First-principles data

compound & symmetry & theory & result \\
\hline
PtUGe & Imm2 & r²SCAN & principal component of the electric field gradient at the platinum site 25.7 ×10²¹ V/m²; EFG asymmetry (Pt) 0.09 \\
La6IrAg5 & Cmmm & r²SCAN & principal component of the electric field gradient at the iridium site -5.38 ×10²¹ V/m²; EFG asymmetry (Ir) 0.88; Ir quadrupolar coupling constant C$_{Q}$ (absolute value) 106 MHz; highest zero-field quadrupole resonance frequency of the Ir nuclei 59.6 MHz \\